Computed values

Formula	Symmetry	System	Method	Remark	Volume change [%]
Mg$_{3}$CdZn$_{2}$O$_{6}$	P3m1	external pressure of 5 GPa	GGA-PBEsol	-	-2.841
FeCo$_{2}$	P$\bar{6}$m2	external pressure of 12 GPa	GGA-PBEsol	doubtful: the cells may be in different spin or electronic states, so their differences needn't come from the stated change	-6.575
Nb$_{3}$RuCN$_{2}$	I4mm	external pressure of 6 GPa	r2SCAN meta-GGA	-	-1.949
CuO	P4$_{2}$/mmc	external pressure of 4 GPa	GGA-PBE	-	-2.360
Al$_{2}$PBr	R$\bar{3}$m	external pressure of 1 GPa	GGA-PBE	-	-2.008
Ga$_{2}$AsBi	P$\bar{4}$m2	external pressure of 0.5 GPa	r2SCAN meta-GGA	-	-0.922
K3NaCrCl6	R-3m	at 8 GPa	r2SCAN meta-GGA	-	-22.28
B$_{2}$NP	P3m1	external pressure of 3 GPa	r2SCAN+D3(BJ)	-	-4.839
RbScTi$_{2}$O$_{6}$	I$\bar{4}$2m	external pressure of 10 GPa	r2SCAN meta-GGA	-	-4.618
MnHgSSe	P3m1	at 2 GPa	GGA-PBEsol	-	-3.197
TiTaO4	P-4m2	at 4 GPa	GGA-PBEsol	-	-2.016
Li2AsCl	P-6m2	at 6 GPa	GGA-PBEsol	-	-13.87
Zr$_{3}$Nb$_{2}$C$_{5}$	I4/mmm	external pressure of 20 GPa	GGA-PBE	-	-6.695
K$_{3}$NaCu$_{4}$Mo$_{4}$N$_{8}$	I$\bar{4}$m2	external pressure of 3 GPa	GGA-PBE	-	-4.365
Sr$_{2}$ZrTiO$_{6}$	I4/m	external pressure of 2 GPa	GGA-PBE	-	-1.251
Ag$_{4}$AsF	R$\bar{3}$m	external pressure of 5 GPa	GGA-PBEsol	-	-4.513
Pb2Si3C3Sn2	R3m	at 8 GPa	DFT-LDA	-	-8.014
CrFeCuGa	P4mm	external pressure of 4 GPa	GGA-PBE	-	-3.254
Cd$_{3}$SeTe$_{2}$	P3m1	external pressure of 6 GPa	DFT-LDA	-	-9.216
Li$_{8}$HfO$_{6}$	R$\bar{3}$	external pressure of 12 GPa	GGA-PBEsol	-	-9.178
Nb$_{2}$Ta$_{3}$Ru$_{3}$	R$\bar{3}$m	external pressure of 3 GPa	GGA-PBE	-	-1.409
ReWS$_{2}$Se$_{2}$	P3m1	external pressure of 1.5 GPa	PBE+D3(BJ)	-	-2.565
Zn$_{2}$AsF	R3m	external pressure of 10 GPa	GGA-PBEsol	-	-13.63
SrTi$_{2}$HfO$_{6}$	R32	external pressure of 3 GPa	GGA-PBE	-	-2.042
MnMo$_{3}$P$_{4}$	P$\bar{6}$m2	external pressure of 5 GPa	GGA-PBEsol	-	-2.154
YInAlN$_{3}$	I4mm	external pressure of 5 GPa	GGA-PBEsol	-	-2.640
Cu$_{2}$MgSnS$_{4}$	P$\bar{3}$m1	external pressure of 6 GPa	GGA-PBE	-	-11.94
ordered Si$_{2.5}$Ge$_{0.5}$C$_{2}$	R3m	external pressure of 12 GPa	GGA-PBEsol	doubtful: the cell's symmetry or starting geometry may have kept it from a lower structure	-7.595
CoNi$_{7}$Si$_{4}$	P$\bar{3}$m1	external pressure of 5 GPa	GGA-PBE	-	-2.303
SeBr	Aea2	at 8 GPa	rev-vdW-DF2	-	-21.59
Ba2ZrTiO6	P4/mmm	at 12 GPa	GGA-PBEsol	-	-5.949
GeBi$_{2}$Te$_{4}$	R$\bar{3}$m	external pressure of 1.5 GPa	rev-vdW-DF2	-	-3.671